Calculated properties

crystal, system, theory, remark, quadrupole coupling C_Q of ¹¹⁵In [MHz]
a-InGaZnO₄ model prepared by cooling at 270 K/ps, "In atom (bonded to 6 O; 2.59 Å from the defect) at interstitial H (charge -1; as a hydroxyl; nearest metals Ga at 2.4 Å, In at 2.6 Å, In at 2.6 Å, Zn at 3.0 Å and Ga at 3.2 Å)", HSE06 on r2SCAN geometries, "such values missed their lab check, which had only other elements; a learned potential made the glass; it may ionize in a larger cell; metals trap two of the electrons, and in HSE06 such forms are almost never as stable as charge +1; includes a lasting rearrangement of the glass", -197